compound & symmetry & system & method & remark & ω_max(Γ) [cm^-1] \\
\hline
CoNi2Pd & I-4m2 & - & EAM (force field) & without LO-TO splitting & 279 \\
SnSb2Te4 & - & sheet, -1.2% biaxial strain in its plane & DFT-PBE & without LO-TO splitting & 167 \\
anti-CdI2-type Ta₂C & - & +2.4% biaxial strain in the (0001) plane, other dimensions held & DFT (LDA) & without LO-TO splitting & 641 \\
SrZn4S5 & R-3m & - & PET-OMAD-S (machine-learned potential) & without LO-TO splitting & 307 \\